{"formula": "BiGdO3", "sg": "Pnma, No. 62", "xc": "r2SCAN meta-GGA", "largest altermagnetic band splitting [eV]": 0.06, "average altermagnetic spin splitting [eV]": 0.007, "energy gain of the most stable altermagnetic configuration over the lowest non-altermagnetic one [meV per magnetic atom]": 0.1}